## C₁₄H₂₀N₂S₂ in P-1
r²SCAN+rVV10 shifted to the HSE06 gap results
n(0): 1.79
high-frequency dielectric constant ε_∞: 3.19
refractive index at 589 nm: 1.83
Δn (long-wavelength limit): 0.145
double refraction for 589 nm light: 0.168
Abbe value: 25

## C₂₈H₂₂CuN₈O₆ in P-1
r²SCAN+rVV10 shifted to the HSE06 gap results
n(0): 1.83
high-frequency dielectric constant ε_∞: 3.35
refractive index at 589 nm: 1.89
Δn (long-wavelength limit): 0.517
double refraction for 589 nm light: 0.589
Abbe value: 20

## YAg₃Cl₆ in R-3
r²SCAN+rVV10 shifted to the HSE06 gap results
n(0): 1.89
high-frequency dielectric constant ε_∞: 3.58
refractive index at 589 nm: 1.93
Δn (long-wavelength limit): 0.007
double refraction for 589 nm light: 0.008
Abbe value: 32

## C₁₇H₁₅N₃O₄S in P-1
r²SCAN+rVV10 shifted to the HSE06 gap results
n(0): 1.87
high-frequency dielectric constant ε_∞: 3.50
refractive index at 589 nm: 1.96
Δn (long-wavelength limit): 0.401
double refraction for 589 nm light: 0.515
Abbe value: 10

## Y₃SeBr₄Cl₃ in P3m1
r²SCAN+rVV10 shifted to the HSE06 gap results
n(0): 1.90
high-frequency dielectric constant ε_∞: 3.62
refractive index at 589 nm: 1.96
Δn (long-wavelength limit): 0.065
double refraction for 589 nm light: 0.075
Abbe value: 23

## C11H14ClN3O3S in P-1
r²SCAN+rVV10 shifted to the HSE06 gap results
n(0): 1.90
high-frequency dielectric constant ε_∞: 3.61
refractive index at 589 nm: 2.04
Δn (long-wavelength limit): 0.622
double refraction for 589 nm light: 0.869
threshold energy for direct absorption of 1 per micrometer: 2.75 eV

## Sr₂InIrO₆ in C2/m
r²SCAN shifted to the HSE06 gap results
n(0): 2.48
high-frequency dielectric constant ε_∞: 6.13
refractive index at 589 nm: 2.15
Δn (long-wavelength limit): 0.188
double refraction for 589 nm light: 0.619
threshold energy for direct absorption of 1 per micrometer: 1.42 eV

## SmTmS3 in Pnma
r²SCAN shifted to the HSE06 gap results
n(0): 2.64
high-frequency dielectric constant ε_∞: 6.97
refractive index at 589 nm: 2.85
Δn (long-wavelength limit): 0.036
double refraction for 589 nm light: 0.029
threshold energy for direct absorption of 1 per micrometer: 2.02 eV